In3AlSb2As2 (R3m) / PET-MAD-S 1.6 (machine-learned potential) / enthalpy of formation: -0.30 eV atom⁻¹
CoCu (Cmme) / LAK / near-Fermi-level density of states (DOS, window half-width ≈ 0.2 eV): 0.605 states/eV per atom / avg. Fermi velocity vF: 4.776 10⁵ m/s / spin polarization near the Fermi level: -52.71 % / largest on-site spin moment: 2.023 μ_B
Ga₂AlB₃N₆ (Amm2) / DFT (LDA) (remark: doubtful) / mh* (harmonic average over directions): 0.700 m0
Sr₃CoV₂O₉ (P-3m1) / PBE+U / enthalpy of formation: -2.71 eV atom⁻¹
InAl3O6 (R32), +1% biaxial strain in the (0001) plane / DFT-PBE / calculated direct band gap: 3.643 eV
Zr₂Ni (I4/mcm), pressure: 6 GPa / PET-OMAD-S (machine-learned potential) / lowest optical phonon frequency at Γ (imaginary shown as negative): 109.8 cm^-1
Cr2Fe2C (P4/mmm), +2% uniaxial strain along [001] / DFT-PBE (remark: doubtful) / average lateral strain: -0.264 %
Nb3Zn (Pmm2) / DFT-PBEsol / volumetric mass density: 8.481 g/cm3 / average distance from each atom to its closest neighbor: 2.652 Å / length of lattice vector a: 2.652 Å / cell parameter along the b axis: 4.786 Å / lattice constant c: 5.308 Å / average distance from the Nb site to its 12 nearest neighbors: 2.891 Å
WSTe (R3m) / GW (G0W0@PBE) / calculated direct band gap: 1.770 eV
InGaAsSb (R3m), +3% biaxial strain in the (10-10) plane, other dimensions held / DFT-PBEsol / average distance from each atom to its closest neighbor: 2.652 Å / minimum first-shell coordination distance d_min of Ga: 2.603 Å / first-shell Ga bond distance (max.): 2.714 Å
Ta₂NbMn₈Al (P3m1) / DFT-PBE / length of lattice vector a: 4.764 Å / lattice constant c: 7.864 Å
TiTaWCo₉ (P3m1) / EAM (force field) / lowest optical phonon frequency at Γ (imaginary shown as negative): 61.91 cm^-1